Calculations on an O atom (bonded to 3 Ga at 1.83 to 1.94 Å) in amorphous oxide of In and Ga in the atomic ratio 1:2 (pristine, quenched model 6) with r2SCAN (remark: such values missed their lab check; a learned potential made the glass) yield a ¹⁷O quadrupole coupling C_Q (eQV_zz/h) of 6.41 MHz and an asymmetry ηQ of the quadrupole coupling tensor of 0.41.

Calculations on the band of the symmetric C-H stretch of CH3 bonded to C (mixed with the antisymmetric C-H stretch of CH3 bonded to O; 2 modes per cell) at the reacting site after the step Si-H* + Hf(MeCp)2Me(OMe) → Si-Hf(MeCp)2(OMe)* + CH4 on Si(100)-(2×1) with the dangling bond of each dimer atom saturated by H (1.2 nm² surface cell) with PBEsol (remark: the product may have lower forms) yield a mean bond length ⟨r⟩ of the stretching bonds of 1.104 Å.

With RPBE ΔSCF on r2SCAN+rVV10 geometries, we obtain for a surface Ta atom (bonded to H and 5 N; 0.6 Å below the adsorbate-free surface's top heavy atom; one of 3 alike) beside intact adsorbed trisilylamine on adsorbate-free cubic-phase TaN(100) with structural distortion (coverage 0.65 × 10¹⁴ cm⁻²) (remark: its lab check passed, but had no case like this; the thin slab distorts; the surface is metastable, as it has a lower form; the slab is probably too thin, so it may be 0.4 eV off; its calibration, in a metal, may not carry over; at best metastable, as a reacted form is lower; a bond of the surface opens) a binding energy of the Ta 4f7/2 photoemission line (zero at the Fermi level, calibrated using one measured line) of 23.57 eV.

With DD-PBE0 on HSE06 geometries, we obtain for the Sc–N complex (Sc_Hf–N_O) in hafnium zirconium oxide (HfZrO4) (Pc) (polar orthorhombic phase, Hf and Zr in alternate (001) planes, charge +1, spin 1/2, on the O site with 2 Hf and 1 Zr at a mean 2.11 Å, about C1 symmetry, nucleus: Sc with 6 O at 2.00 to 2.27 Å and 1 N at 2.08 Å, part of the defect, 2.08 Å from the atom with the most spin) (remark: transition-metal guests' couplings missed their lab check) an isotropic component of the ⁴⁵Sc hyperfine interaction of -8.29 MHz and a ⁴⁵Sc dipolar hyperfine coupling constant T (A∥ = a_iso + 2T) of 3.22 MHz.

With RPBE on r2SCAN geometries, we obtain for Mn migration by the vacancy mechanism in VN (P-6m2) (on V's site, paired with a vacancy of V, rich limits set by the pure elements or spontaneous vacancies, ignoring other compounds) (remark: the same calculation in r2SCAN missed its lab check; diffusion in real samples may be far faster) a V-rich activation energy for diffusion via equilibrium vacancies of 6.24 eV and a N-rich activation energy for diffusion via equilibrium vacancies of 4.29 eV.

With HSE06 + transition-state theory with a kT/h prefactor, we obtain for a dangling bond of O3≡Si• type near the Si(110)/SiO2 interface (4.3 Å into the amorphous SiO2 from interface 2, total charge 0, reaction: Si-H + H2O → Si-OH + H2) (remark: one path at one site in one model; may include a change elsewhere in the stack; not checked against measurements) a common logarithm of the zero-point-corrected back-reaction rate in s⁻¹ at 125 °C of -14.2 and a common logarithm of the zero-point-corrected back-reaction rate in s⁻¹ at 400 °C of -2.9.

Calculations on gaseous Pd(C11H5F6N2)(acac) (C11H5F6N2 has SMILES FC(F)(F)c1cc(C(F)(F)F)c(-c2ccccn2)[n-]1) (derived from the crystal (space group P-1, 2 formula units per primitive cell)) with rev-vdW-DF2 yield a dipole moment μ of 7.98 D, a lowest normal-mode frequency (harmonic) of 18 1/cm, a mean Pd–O bond distance of 1.989 Å and a mean Pd–N bond distance of 2.009 Å.

Calculations on the gas-phase dissociation LaH(OiPr)2⁺ (rearranged) → La(OiPr)2⁺ + H with ωB97M-V//ωB97X-D3(BJ) (remark: not checked against measurements) yield a dissociation energy D_0 of 0.76 eV.

Calculations on CH3CH2OH adsorbed on Ru(0001) with an O precoverage of 9.8 nm⁻² (supercell area of 1.02 nm²) with rev-vdW-DF2 yield a nearest-neighbour O_ads–Ru_surf distance of 2.21 Å, a largest C-H bond length inside the adsorbate of 1.10 Å, a C-C bond length of the adsorbed species of 1.51 Å, a length of the C–O bond in the adsorbed state of 1.47 Å and a length of the O–H bond in the adsorbed state of 0.98 Å.

Calculations on a surface Cu atom (bonded to O; 1.0 Å below the adsorbate-free surface's top heavy atom; one of 3 alike) beside reacted SiH2(NHtBu)2 (split into C8H21N2Si (on Cu and O) and OH (with O from the slab, with no bond to the surface)) on clean Cu2O(111) (coverage 0.81 × 10¹⁴ cm⁻²) with PBEsol ΔSCF on r2SCAN+rVV10 geometries (remark: its lab check passed, but had no case like this; another termination may be more stable; the surface is metastable, as it has a lower form; includes a rearrangement of the slab; other products may be lower; less sure for a transition metal in a compound) yield a Cu 2p3/2 relative binding energy (substrate line set to zero) of 0.11 eV.

With LAK on r2SCAN geometries, we obtain for an O atom (bonded to 1 Ga and 3 Zn; 3.69 Å from the defect) at interstitial H (charge +1; as a hydroxyl; nearest metals Zn at 2.4 Å, Zn at 2.4 Å, Zn at 2.6 Å, Ga at 2.7 Å and Zn at 2.7 Å) in amorphous oxide of Ga and Zn in the atomic ratio 1:1 (remark: such values missed their lab check; a learned potential made the glass; includes a lasting rearrangement of the glass) a ¹⁷O quadrupole coupling C_Q (eQV_zz/h) of -3.13 MHz.

With HSE06 ΔSCF on r2SCAN+rVV10 geometries, we obtain for a Hf atom (bonded to 3 N and 5 C) of intact adsorbed HfCp(NMe2)3 on clean InP(110) (coverage 0.68 × 10¹⁴ cm⁻²) (remark: not checked against measurements; less sure for a transition metal in a compound) a Hf 4f7/2 BE shift vs. Hf bound to 3 N and 5 C in CpHf(NMe2)3 vapor of 0.64 eV.

Calculations on a Zn atom (bonded to 4 O; 3.64 Å from the defect) at an O vacancy (charge 0; the missing O was bonded to 1 In, 1 Ga and 2 Zn; nearest metals Ga at 1.4 Å, Zn at 1.6 Å, Zn at 1.7 Å, In at 2.7 Å and Zn at 3.3 Å) in non-crystalline In–Ga–Zn oxide with [In]:[Ga]:[Zn] = 5:1:6 with HSE06 on r2SCAN geometries (remark: such values missed their lab check; a learned potential made the glass) yield a ⁶⁷Zn quadrupolar coupling constant C_Q of 27.6 MHz.

Calculations on perovskite SrTiO3 with 1 In for Ti and 1 Nb for Ti in 8 formula units (lowest arrangement found, stress-free, space group P1, pseudocubic axes a ≤ b ≤ c, single domain at 0 K and fixed strain) with PBEsol (remark: the same calculation in r2SCAN+rVV10 missed its lab check; seems to include a switch that may be irreversible; the cell is polar, so this may be a frozen ferroelectric's response; omits the quantum motion that keeps real SrTiO3 non-polar) yield an a-axis relative permittivity between −1 and +1 MV/cm of 208, a P(1 MV/cm) − P(0) along a in the stiffer sense of 7.81 μC cm⁻², a capacitive energy density at an a-axis electric field of 1 MV/cm with the stiffer polarity of 3.39 J/cm³, an induced polarization along the a axis at 1 MV/cm for the softer field polarity of 28.77 μC cm⁻² and a stored energy density at 1 MV/cm along a (softer field polarity) of 3.28 J/cm³.

With r2SCAN+rVV10//rev-vdW-DF2, we obtain for CH2CO on Al/Ru-terminated RuAl(110) (remark: the same calculation in rev-vdW-DF2 missed its lab check; some starts fell apart, so it may be short-lived; the slab's lower magnetic state isn't used) an adsorption energy E_ads (negative = bound) of -2.36 eV and an E_f [CH4(g)/H2O(g)/H2(g) reference] of 1.93 eV.

Calculations on a Be-for-Ga substitution (Be_Ga) in zinc indium gallium oxide (ZnInGaO4) (R3m) (ordered model, q = +1) with PBEsol yield a distance between Be and its nearest O neighbour of 1.63 Å, a bond-stretching force constant k between Be and its nearest O neighbor of 6.2 eV/Å², a Be–O distance to the 2nd nearest O atom of 1.66 Å, a bond-stretching force constant between beryllium and its 2nd closest oxygen atom of 6.1 eV/Å², a d(Be–O) for the 3rd–4th nearest O atoms of 1.70 Å and a Be–O bond-stretching force constant k (3rd–4th closest O atoms) of 2.5 eV/Å².

Calculations on Zn diffusion along the Σ17 (410)[001] symmetric tilt grain boundary in fcc Cu with r2SCAN (remark: this method missed its lab check) yield a migration energy of the Zn–vacancy pair on Cu sites along [001] of 0.67 eV, a migration energy of the Zn–vacancy pair on Cu sites along [1-40] of 0.87 eV and an activation energy for migration of the Zn interstitial or interstitialcy along [001] of 0.31 eV.

With RPBE, we obtain for Re_5 adsorbed on C54-phase TiSi2(001), clean surface (no reaction with the surface) (remark: the same calculation in r2SCAN+rVV10 missed its lab check; rests on an intact structure that is metastable against reacting with the surface; the thin slab distorts; the surface is metastable, as it has a lower form) an energy of the heaped or upright form relative to the flat-lying form of -1.01 eV.

With RPBE//rev-vdW-DF2, we obtain for cyclo-C(O)CCH2CHCHCHCHCH adsorbed on Rh(100) (remark: the same calculation in rev-vdW-DF2 missed its lab check) an E_f [H2O(g)/CH4(g)/H2(g) reference] of 10.77 eV.

Calculations on Al dopant at the coincidence-site-lattice interface between Rh(111) and two stacked graphene sheets (0.81 nm² per solute atom, 13:16 coincidence of surface unit cells, 13.9° in-plane rotation, strain in graphene of -1.6% and -1.6%) with r2SCAN+rVV10 (remark: not checked against measurements; an idealized interface, with no sites tried inside the graphene; the host has moments that may be an artifact) yield a free-surface segregation energy from a substitutional site in bulk Rh (negative if bound) (solute on the graphene fracture surface) of 4.72 eV.

Calculations on a Fe-for-N substitution (Fe_N) in titanium nitride (Ti2N) (P42/mnm) (Δμi ≤ 0 and vacancy E_f ≥ 0 as the only bounds on the rich limits, no limits from other compounds) with RPBE on r2SCAN geometries (remark: not checked against measurements) yield a solution energy of Fe under Ti-rich conditions, relative to bulk Fe of 1.99 eV and a solution energy of Fe under N-rich conditions, relative to bulk Fe of 5.54 eV.

With r2SCAN+rVV10, we obtain for a C atom (bonded to 3 H and C) of intact adsorbed Pt(MeCp)Me3 on bare monoclinic HfO2(-111) (coverage 0.76 per nm²) a C–H bond length of 1.09 Å, a d(C–C) of 1.49 Å and a z coordinate relative to the highest non-hydrogen atom of the slab without adsorbate of 3.1 Å.

Calculations on a Pd-for-Al substitution (Pd_Al) in aluminum nitride (AlN) (in the q = -3 charge state) with r2SCAN yield an average net Bader charge of 2 nitrogen atoms at a distance of 2.2 Å from the defect centre of -2.25 e, an average net Bader charge of 2 nitrogen atoms at a distance of 2.4 Å from the defect centre of -2.28 e, an Al Bader charge (one atom, 2.6 Å from the defect center) of 2.39 e, an average net Bader charge of 4 aluminum atoms at a distance of 2.9 Å from the defect centre of 2.39 e, an average net Bader charge of 2 aluminum atoms at a distance of 3.1 Å from the defect centre of 2.40 e and an average net Bader charge of 3 aluminum atoms at a distance of 3.3 Å from the defect centre of 2.40 e.

Calculations on the gas-phase ion-pair formation e⁻ + Y(OH)(OiPr)2 → Y(OH)(OiPr)⁺ + OiPr⁻ + e⁻ with PBE0-D3(BJ)//ωB97X-D3(BJ) (remark: not checked against measurements) yield a thermochemical threshold at 0 K of 8.44 eV.